Simulation summary

- CaSnO<sub>3</sub> (space group P4/mbm, tetragonal): LDA energy of formation -2.56 eV per atom
- Sr2Ni3ZnGa4 (space group P-4m2): AM05 (remark: doubtful: it includes the strain energy of another functional's geometry) energy of formation -0.35 eV per atom
- Ti<sub>2</sub>Co<sub>3</sub>Rh<sub>3</sub> (space group R-3m, rhombohedral): RPA@r2SCAN energy of formation -0.38 eV per atom
- AgAl3In2Se8 (space group P-4): PET-OMat-S (machine-learned potential) energy of formation -0.67 eV per atom
- 1T-NbSe<sub>2</sub>: MACE-MPA-0 (machine-learned potential) (remark: doubtful: it includes the strain energy of another functional's geometry) energy of formation -0.81 eV per atom
- ZnVPO6 (space group Cm): r²SCAN energy of formation -2.19 eV per atom
- Ru<sub>2</sub>CoAl<sub>4</sub> (space group P4/mmm, tetragonal): rev-vdW-DF2 energy of formation -0.53 eV per atom
- Ni<sub>5</sub>GeAs (space group P4/mmm, tetragonal): PET-OMat-S (machine-learned potential) energy of formation -0.25 eV per atom
- Hf<sub>2</sub>InC MAX phase: r²SCAN energy of formation -0.87 eV per atom
- Cd<sub>5</sub>Be<sub>2</sub>S<sub>6</sub>Se (space group R3m, rhombohedral): r²SCAN energy of formation -0.80 eV per atom
- Cs2ScAgH6 (space group Fm-3m): HSE energy of formation -0.16 eV per atom
- KTlCl<sub>2</sub> (space group R-3m, rhombohedral): r²SCAN energy of formation -1.69 eV per atom
- Mn<sub>2</sub>Ni<sub>5</sub>Si (space group Pbam, orthorhombic): MACE-MPA-0 (machine-learned potential) energy of formation -0.28 eV per atom
- CsTlIn2ICl3 (space group Pm): GGA-PBEsol energy of formation -1.04 eV per atom
- LiBi<sub>4</sub>Sb<sub>3</sub>O<sub>14</sub> (space group C2/c, monoclinic): WC (remark: doubtful: it includes the strain energy of another functional's geometry) energy of formation -1.45 eV per atom
- IrTi4Al5 (space group P4/mmm): GGA-PBEsol energy of formation -0.50 eV per atom